Simulation summary

## tetragonal CuIn4AlSe8 in P-42m
DFT-PBEsol results
elastic constant C33: 47.32 GPa
elastic constant C44: 24.97 GPa
Poisson's ratio (Hill average): 0.272
longitudinal speed of sound in a polycrystal: 3.290 km/s
transverse speed of sound in a polycrystal: 1.841 km/s
elastic Debye temperature: 204.5 K

## tetragonal Ti5Pd in P4/mmm
DFT-PBEsol results
elastic constant C33: 150.6 GPa
elastic constant C44: 73.30 GPa
Poisson's ratio (Hill average): 0.349
longitudinal speed of sound in a polycrystal: 5.649 km/s
transverse speed of sound in a polycrystal: 2.721 km/s
elastic Debye temperature: 360.3 K

## ScCu2NiB in P4/mmm
DFT-PBEsol results
elastic constant C33: 318.1 GPa
elastic constant C44: 29.64 GPa
Poisson's ratio (Hill average): 0.361
longitudinal speed of sound in a polycrystal: 5.771 km/s
transverse speed of sound in a polycrystal: 2.690 km/s
elastic Debye temperature: 391.1 K

## tetragonal CaTlN in P4/nmm
DFT (r2SCAN) results
elastic constant C33: 111.8 GPa
elastic constant C44: 43.27 GPa
Poisson's ratio (Hill average): 0.248
longitudinal speed of sound in a polycrystal: 3.965 km/s
transverse speed of sound in a polycrystal: 2.294 km/s
elastic Debye temperature: 282.4 K

## tetragonal IrNiPb4 in P4/mmm
hybrid DFT (HSE06) results
elastic constant C33: 131.5 GPa
elastic constant C44: 14.99 GPa
Poisson's ratio (Hill average): 0.376
longitudinal speed of sound in a polycrystal: 2.939 km/s
transverse speed of sound in a polycrystal: 1.310 km/s
elastic Debye temperature: 153.6 K

## hexagonal CaRhP in P-6m2
DFT (LDA) results
elastic constant C33: 104.6 GPa
elastic constant C44: 39.05 GPa
Poisson's ratio (Hill average): 0.335
longitudinal speed of sound in a polycrystal: 5.529 km/s
transverse speed of sound in a polycrystal: 2.753 km/s
elastic Debye temperature: 347.1 K

## tetragonal MgGa2SiN4 in I-42m
DFT (r2SCAN) results
elastic constant C33: 249.6 GPa
elastic constant C44: 170.4 GPa
Poisson's ratio (Hill average): 0.259
longitudinal speed of sound in a polycrystal: 8.564 km/s
transverse speed of sound in a polycrystal: 4.881 km/s
elastic Debye temperature: 727.0 K

## tetragonal LaSc2InN in P4/mmm
DFT-PBEsol results
elastic constant C33: 200.2 GPa
elastic constant C44: 44.49 GPa
Drude plasma energy (mean over directions): 2.861 eV
Drude plasma energy (in the basal plane): 2.810 eV
Drude plasma energy (along c): 2.960 eV
resistivity times mean free path, ρλ (mean over directions): 21.12 10⁻¹⁶ Ω m²

## trigonal V2W3CN4 in P3m1
DFT-PBEsol results
elastic constant C33: 873.5 GPa
elastic constant C44: 205.1 GPa
Poisson's ratio (Hill average): 0.234
longitudinal speed of sound in a polycrystal: 7.497 km/s
transverse speed of sound in a polycrystal: 4.417 km/s
elastic Debye temperature: 688.6 K

## Sr2PtAgN in P4/mmm
hybrid DFT (HSE06) results
elastic constant C33: 242.8 GPa
elastic constant C44: 27.38 GPa
Poisson's ratio (Hill average): 0.275
longitudinal speed of sound in a polycrystal: 3.931 km/s
transverse speed of sound in a polycrystal: 2.190 km/s
elastic Debye temperature: 256.3 K

## trigonal GaAl5SbAs5 in P3m1
DFT-PBEsol results
elastic constant C33: 142.3 GPa
elastic constant C44: 29.13 GPa
Poisson's ratio (Hill average): 0.271
Vickers hardness (empirical estimate): 5.501 GPa
longitudinal speed of sound in a polycrystal: 5.335 km/s
transverse speed of sound in a polycrystal: 2.990 km/s

## V2Pt3Zn in P4/mmm
DFT (LDA) results
elastic constant C33: 386.7 GPa
elastic constant C44: 144.6 GPa
Poisson's ratio (Hill average): 0.289
longitudinal speed of sound in a polycrystal: 5.335 km/s
transverse speed of sound in a polycrystal: 2.904 km/s
elastic Debye temperature: 404.6 K

## HfNiSi in P4/nmm
DFT-PBEsol results
elastic constant C33: 342.2 GPa
elastic constant C44: 104.6 GPa
Poisson's ratio (Hill average): 0.260
longitudinal speed of sound in a polycrystal: 5.558 km/s
transverse speed of sound in a polycrystal: 3.167 km/s
elastic Debye temperature: 430.1 K

## trigonal Cd2Ga2S5 in P-3m1
DFT (LDA) results
elastic constant C33: 75.13 GPa
elastic constant C44: 17.99 GPa
Poisson's ratio (Hill average): 0.313

## trigonal Nb3MoS5Se3 in P3m1
rVV10 results
elastic constant C33: 57.77 GPa
elastic constant C44: 6.00 GPa
Poisson's ratio (Hill average): 0.305

## tetragonal ZrTaTi2Ge2 in P4mm
DFT-PBEsol results
elastic constant C33: 313.4 GPa
elastic constant C44: 87.29 GPa
Poisson's ratio (Hill average): 0.298

## tetragonal Nb2Se in P4/nmm
rev-vdW-DF2 results
elastic constant C33: 75.11 GPa
elastic constant C44: 24.14 GPa
Poisson's ratio (Hill average): 0.267

## tetragonal BaMgRh2N2 in P4/mmm
DFT (r2SCAN) results
elastic constant C33: 573.1 GPa
elastic constant C44: 10.61 GPa
Poisson's ratio (Hill average): 0.335

## rhombohedral Rb4SeTe in R-3m
hybrid DFT (HSE06) results
elastic constant C33: 21.34 GPa
elastic constant C44: 6.88 GPa
Poisson's ratio (Hill average): 0.299
longitudinal speed of sound in a polycrystal: 2.611 km/s
transverse speed of sound in a polycrystal: 1.398 km/s
elastic Debye temperature: 128.0 K

## Y2ZrC3 in I4/mmm
DFT-PBEsol results
elastic constant C33: 301.2 GPa
elastic constant C44: 81.94 GPa
Poisson's ratio (Hill average): 0.258
longitudinal speed of sound in a polycrystal: 6.938 km/s
transverse speed of sound in a polycrystal: 3.962 km/s
elastic Debye temperature: 535.1 K

## BaZnGa3 in I4mm
hybrid DFT (HSE06) results
elastic constant C33: 84.88 GPa
elastic constant C44: 42.16 GPa
Poisson's ratio (Hill average): 0.215
longitudinal speed of sound in a polycrystal: 3.950 km/s
transverse speed of sound in a polycrystal: 2.379 km/s
elastic Debye temperature: 277.6 K

## rhombohedral Ca2ScBiO6 in R-3
DFT-PBEsol results
elastic constant C33: 147.6 GPa
elastic constant C44: 70.29 GPa
Poisson's ratio (Hill average): 0.272
longitudinal speed of sound in a polycrystal: 6.293 km/s
transverse speed of sound in a polycrystal: 3.524 km/s
elastic Debye temperature: 495.1 K

## tetragonal LuSc2InN in P4/mmm
DFT-PBEsol results
elastic constant C33: 239.3 GPa
elastic constant C44: 79.83 GPa
Drude plasma energy (mean over directions): 3.060 eV
Drude plasma energy (in the basal plane): 3.037 eV
Drude plasma energy (along c): 3.106 eV
resistivity times mean free path, ρλ (mean over directions): 20.24 10⁻¹⁶ Ω m²

## hexagonal Ti4InMgC2 in P-6m2
DFT-PBEsol results
elastic constant C33: 216.7 GPa
elastic constant C44: 13.62 GPa
Poisson's ratio (Hill average): 0.327

## tetragonal indium phosphate in I-4
SG4 results
elastic constant C33: 25.73 GPa
elastic constant C44: 10.70 GPa
Poisson's ratio (Hill average): 0.255
longitudinal speed of sound in a polycrystal: 3.013 km/s
transverse speed of sound in a polycrystal: 1.728 km/s
elastic Debye temperature: 218.9 K

## rhombohedral Ti3NbC2 in R-3m
DFT-PBEsol results
elastic constant C33: 261.7 GPa
elastic constant C44: 26.26 GPa
Poisson's ratio (Hill average): 0.352
longitudinal speed of sound in a polycrystal: 6.537 km/s
transverse speed of sound in a polycrystal: 3.123 km/s
elastic Debye temperature: 443.5 K

## tetragonal Ti3RePt2 in P4/mmm
DFT-PBEsol results
elastic constant C33: 332.1 GPa
elastic constant C44: 80.13 GPa
Poisson's ratio (Hill average): 0.358
longitudinal speed of sound in a polycrystal: 4.880 km/s
transverse speed of sound in a polycrystal: 2.296 km/s
elastic Debye temperature: 311.3 K

## trigonal Cs3RbNa2As2 in P3m1
SG4 results
elastic constant C33: 9.85 GPa
elastic constant C44: 9.60 GPa
Poisson's ratio (Hill average): 0.236
longitudinal speed of sound in a polycrystal: 2.385 km/s
transverse speed of sound in a polycrystal: 1.402 km/s
elastic Debye temperature: 137.2 K

## hexagonal ZrCuIn in P6_3mc
DFT-PBEsol results
elastic constant C33: 158.2 GPa
elastic constant C44: 81.18 GPa
Poisson's ratio (Hill average): 0.261
longitudinal speed of sound in a polycrystal: 4.977 km/s
transverse speed of sound in a polycrystal: 2.833 km/s
elastic Debye temperature: 354.6 K

## trigonal Ti2SSe2Te in P3m1
HSE06+D3(BJ) results
elastic constant C33: 66.00 GPa
elastic constant C44: 24.81 GPa
Poisson's ratio (Hill average): 0.202

## AgAlSiO4 in I-4
DFT-PBEsol results
elastic constant C33: 103.4 GPa
elastic constant C44: 38.90 GPa
Poisson's ratio (Hill average): 0.322
longitudinal speed of sound in a polycrystal: 5.513 km/s
transverse speed of sound in a polycrystal: 2.826 km/s
elastic Debye temperature: 397.9 K

## MgTaPd6 in P4/mmm
DFT-PBEsol results
elastic constant C33: 245.6 GPa
elastic constant C44: 109.4 GPa
Poisson's ratio (Hill average): 0.304
longitudinal speed of sound in a polycrystal: 5.004 km/s
transverse speed of sound in a polycrystal: 2.657 km/s
elastic Debye temperature: 359.1 K